Simulation summary

[r²SCAN with spin–orbit coupling] Mn2FeCuN (manganese iron copper nitride) (P4/mmm): local orbital moment on N for spin quantisation along the a axis = -0.003 μB
[r²SCAN with spin–orbit coupling] intermetallic MnSn2 (I4/mcm): orbital magnetic moment of manganese with spins along c = 0.020 μB, local orbital moment on Mn for spin quantisation along the a axis = 0.024 μB
[r²SCAN with spin–orbit coupling] intermetallic V3MnRu4 (Pmmm): local orbital moment on Mn for spin quantisation along the a axis = 0.019 μB, orbital magnetic moment of manganese with spins along c = 0.018 μB
[r²SCAN with spin–orbit coupling] intermetallic YZr3Co8 (R3m): orbital magnetic moment of yttrium with spins along c = -0.014 μB, local orbital moment on Y for spin quantisation along the a axis = -0.013 μB
[r²SCAN with spin–orbit coupling] ZrFe4Si2 (zirconium iron silicide) (Pnnm): local orbital moment on Zr for spin quantisation along the a axis = -0.013 μB, orbital magnetic moment of zirconium with spins along c = -0.017 μB
[r²SCAN with spin–orbit coupling] Sc2MnSi2 (C2/m): orbital magnetic moment of manganese with spins along the b axis = 0.013 μB, μ_orb of Mn (spins ∥ [1 0 0.87]) = 0.010 μB
[r²SCAN with spin–orbit coupling] Li2SrRu2O7 (I4/mmm): orbital magnetic moment of ruthenium with spins along c = -0.022 μB, Ru orbital moment for magnetization along [110] = -0.019 μB
[r²SCAN with spin–orbit coupling] intermetallic Hf3Mn2Co7 (R-3m): local orbital moment on Mn for spin quantisation along the a axis = 0.014 μB
[r²SCAN with spin–orbit coupling] intermetallic Fe7Ir (I4/mmm): orbital magnetic moment of iridium with spins along c = 0.075 μB, local orbital moment on Ir for spin quantisation along the a axis = 0.069 μB
[r²SCAN with spin–orbit coupling] MnPd2Pt9 (P4/mmm): orbital magnetic moment of manganese with spins along c = 0.029 μB, Mn orbital moment for magnetization along [110] = 0.035 μB, Pd orbital moment for magnetization along [110] = -0.001 μB
[r²SCAN with spin–orbit coupling] Ta3CrB8 (tantalum chromium boride) (P6/mmm): orbital magnetic moment of chromium with spins along c = 0.022 μB, local orbital moment on Cr for spin quantisation along the a axis = -0.008 μB
[r²SCAN with spin–orbit coupling] NiAs-type FeN: orbital magnetic moment of iron with spins along c = 0.033 μB, local orbital moment on Fe for spin quantisation along the a axis = 0.023 μB